[r²SCAN] pseudowollastonite-type strontium metasilicate, point defect Mn_Si (site 2 of 2), 1/6 substitution: substitution energy E_sub = 4.53 eV
[optB86b-vdW] orthorhombic YSc2In3N6 in Pmm2, orthorhombic, point defect Ge_In (site 1 of 3), 1/6 substitution (remark: doubtful: it includes the strain energy of another functional's geometry): substitution energy E_sub = 0.93 eV
[WC] tetragonal BaZn2GeSi in I4mm, tetragonal, point defect La_Ba, 1/5 substitution (remark: doubtful: it includes the strain energy of another functional's geometry): substitution energy E_sub = -0.03 eV
[HSE06+D3(BJ)] monoclinic NbMo3S3Se5 in Cm, monoclinic, point defect Br_Se (site 3 of 5), 1/10 substitution: substitution energy E_sub = 0.47 eV
[r²SCAN] Nb2AlC MAX phase in P6_3/mmc, hexagonal, point defect S_C, 1/8 substitution: substitution energy E_sub = 1.52 eV
[HSE] Sc4CNSe2 in P2/m, Ta substituting for Sc (next to 2 C and 1 N), 1 in 16: substitution energy E_sub = 1.57 eV
[GGA-PBEsol] RbK2TeH in P4/mmm, Se substituting for Te, 1 in 8: substitution energy E_sub = 0.01 eV
[GGA-PBEsol] hexagonal plutonium trihydride in P6_3/mmc, hexagonal, point defect Y_Pu, 1/6 substitution (remark: not the ground state): substitution energy E_sub = -0.95 eV
[r²SCAN+rVV10] TiCr2 in Fd-3m, Ca substituting for Cr, 1 in 16: substitution energy E_sub = 5.35 eV
[HSE] NiAs-type TiSe in P63/mmc, Mo substituting for Ti, 1 in 18: substitution energy E_sub = 2.26 eV
[r²SCAN+D3(BJ)] rhombohedral Al7P5As2 in R3m, rhombohedral, point defect Ge_As (site 1 of 2), 1/8 substitution: substitution energy E_sub = 2.11 eV
[optB86b-vdW] rhombohedral Pb4SSe2Te in R3m, rhombohedral, point defect Na_Pb (next to 3 Se and 3 Te), 1/16 substitution (remark: doubtful: it includes the strain energy of another functional's geometry): substitution energy E_sub = -0.42 eV
[r²SCAN+SOC] trigonal InGa2AlP4 in P3m1, trigonal, point defect Sn_In, 1/4 substitution: substitution energy E_sub = 1.50 eV
[HSE] Ca2PbBr6, point defect Cl_Br (next to 1 Ca and 2 Pb) in a sheet, 1/18 substitution: substitution energy E_sub = -0.30 eV
[HSE] trigonal Zr3CrAl2C2 in P3m1, trigonal, point defect Fe_Cr, 1/4 substitution (remark: doubtful): substitution energy E_sub = 0.57 eV
[GGA-PBEsol] orthorhombic Ti2TaSi6 in C222, orthorhombic, substitutional vanadium on the tantalum site, 1/4 substitution: substitution energy E_sub = 0.17 eV